First-principles data

Calculations on SnLaOSe2 in P4/nmm, tetragonal with r2SCAN+rVV10 yield an E_exf per unit area of 27.0 meV Å⁻², an energy per atom required to isolate a layer from the bulk of 44 meV/atom, a Fermi-level DOS of the isolated layer of 0.12 per eV per atom, a monolayer work function of 5.43 eV and a monolayer thickness t (top to bottom atomic plane) of 12.13 Å.